Simulation summary

- Ga₂SeS, nanosheet, biaxially strained in plane by +3%: PBE mean distance to the nearest neighbour 2.426 Å, height between the outermost atoms 4.819 Å, shortest distance from Se to its first shell of neighbours 2.510 Å, longest distance from Se to its first shell of neighbours 2.527 Å
- PdNiSi₂ (palladium nickel silicide) (P2₁/m): LDA density of states within about 0.2 eV of the Fermi level 0.309 states/eV per atom
- Ga₃AlO₆ (gallium aluminum oxide) (R3), under uniaxial strain of +1.2% in the [11-20] direction: SevenNet-l3i5 (machine-learned potential) volume 9.8 Å³/atom
- W₂VNbS₄Se₄ (P-6m2): PBE+D3(BJ) volume 18.7 Å³/atom
- In3NAsSb (P3m1), +1.6% biaxial strain in the (0001) plane: r2SCAN calculated band gap 0.00 eV
- Ge₁₁C (P3m1): GFN1-xTB (tight binding) (remark: without LO-TO splitting) top optical phonon 522 cm-1
- W4S3Se2Te3 (Pm), +3% biaxial strain in the (001) plane, other dimensions held: LDA calculated band gap 0.00 eV
- colquiriite-type CrCaLiF₆, nonmagnetic calculation: r2SCAN (remark: doubtful: it includes the strain energy of another functional's geometry) energy relative to the ferromagnetic start 3304 meV per Cr atom
- TaMoN₂ (tantalum molybdenum nitride) (P-3m1): r2SCAN density of states within about 0.2 eV of the Fermi level 0.382 states/eV per atom
- InLiPI (R3m), P = 0.5 GPa: PET-OMat-S (machine-learned potential) volume 25.8 Å³/atom
- HfTa2O6 (I4/mmm): r2SCAN (remark: doubtful: it includes the strain energy of another functional's geometry) energy of formation -2.96 eV/atom
- Sn₅Si₃ (tin silicide) (P-43m): GFN1-xTB (tight binding) volume 29.0 Å³/atom
- Ga₂ZnS₂Se₂ (C2): PBE (remark: doubtful: it includes the strain energy of another functional's geometry) energy of formation -0.71 eV/atom
- AlInAsSb (R3m), cell parameters taken from InGaAsSb: PBE lowest optical phonon at the zone centre (negative if imaginary) 45.93 cm⁻¹
- ZnCdSeTe (P3m1): Stillinger-Weber (force field) (remark: without LO-TO splitting) top optical phonon 301 cm-1
- HfTaWC (P-6m2): r2SCAN energy of formation -0.22 eV/atom